Simulation summary

- ZnTe in F-43m, vacancy of Te next to interstitial H, charge +1, C2v symmetry: PBEsol at r²SCAN's lattice mean H–Zn distance over 2 neighbors of the defect H atom in a 64-site cell with one k-point 1.795 Å